First-principles data

BP, nanosheet
functional: HSE06 hybrid DFT
electron affinity (EA): 4.1 eV

ordered In₀.₅Ga₀.₅S, nanosheet, +3% in-plane biaxial strain
functional: PBEsol+SOC
remark: doubtful
electron affinity (EA): 4.9 eV

Sb2SeTe2, sheet, -1.5% biaxial strain in its plane
functional: PBE+D3
remark: doubtful
electron affinity (EA): 4.5 eV

ordered W₀.₅Mo₀.₅Se₁.₅Te₀.₅, nanosheet
functional: DFT (PBEsol)
remark: doubtful
electron affinity (EA): 4.0 eV

WMo3SSe7, sheet, -1% biaxial strain in its plane
functional: DFT (PBE)
remark: doubtful
electron affinity (EA): 3.8 eV

BiSbTe₃, nanosheet
functional: HSE06@PBE
electron affinity (EA): 4.1 eV

ordered Mo₀.₂₅W₀.₇₅S₂, nanosheet
functional: LDA+SOC
electron affinity (EA): 4.2 eV

In2SbCl, sheet
functional: vdW-DF-C09
remark: doubtful
electron affinity (EA): 3.5 eV

ordered GaTe₀.₅Se₀.₂₅S₀.₂₅, nanosheet
functional: DFT-LDA
remark: doubtful
electron affinity (EA): 4.2 eV

GeO, sheet
functional: r2SCAN meta-GGA
electron affinity (EA): 3.3 eV

ordered InTe₀.₂₅Se₀.₂₅S₀.₅, nanosheet
functional: r2SCAN+D4
remark: doubtful
electron affinity (EA): 4.1 eV

ordered BiScSe₀.₅Te₂.₅, nanosheet
functional: optB86b-vdW
remark: doubtful
electron affinity (EA): 4.4 eV

MnBr₂, nanosheet
functional: DFT-LDA
remark: not the ground state
electron affinity (EA): 4.9 eV

ordered W₀.₅Mo₀.₅S₁.₂₅Se₀.₇₅, nanosheet, uniaxial strain of +2.4% in the sheet plane, transverse to the shortest primitive vector
functional: MS2
remark: doubtful
electron affinity (EA): 4.0 eV

ordered W₀.₅Mo₀.₅S₂, nanosheet
functional: r2SCAN meta-GGA
electron affinity (EA): 4.2 eV

GaTe, nanosheet
functional: DFT (PBE)
electron affinity (EA): 3.5 eV

In3GaSe4, sheet, +4% biaxial strain in its plane
functional: DFT (PBE)
electron affinity (EA): 4.7 eV

ordered ZrS₀.₅Se₁.₅, nanosheet
functional: DFT (PBE)
electron affinity (EA): 5.5 eV

ScSbSe₂Te, nanosheet
functional: revPBE
remark: doubtful
electron affinity (EA): 4.1 eV

ordered Mo₀.₂₅W₀.₇₅S₀.₅Se₁.₅, nanosheet, -1% in-plane biaxial strain
functional: DFT (PBEsol)
remark: doubtful
electron affinity (EA): 3.8 eV

ordered Sb₂S₁.₅Se₀.₅Te, nanosheet, uniaxial Δa/a0 = +4% at fixed transverse dimensions, with a the shortest lattice vector
functional: DFT-LDA
remark: doubtful
electron affinity (EA): 5.0 eV

SnSSe, nanosheet
functional: DFT-LDA
electron affinity (EA): 5.4 eV

ordered Hf₀.₅Ti₀.₅SSe, nanosheet
functional: r2SCAN meta-GGA
electron affinity (EA): 5.5 eV

InS, nanosheet, uniaxial strain of +0.75% in the sheet plane, transverse to the shortest primitive vector
functional: DFT (PBEsol)
electron affinity (EA): 4.8 eV